crystal  system  theory  remark  migration barrier of the pair of substitutional Cu and a vacancy on Rh sites (along [-101]) [eV]  migration barrier of the pair of substitutional Cu and a vacancy on Rh sites (along [1-21]) [eV]
in-plane Cu diffusion at the Rh(111)/TiN(111) coincidence interface (N-terminated TiN)  matched at 16:13 surface cells, rotated by 13.9°, TiN strained by -0.4% and -0.4%  GGA-PBEsol  the same calculation in r2SCAN missed its lab check; an idealized interface  1.88  1.88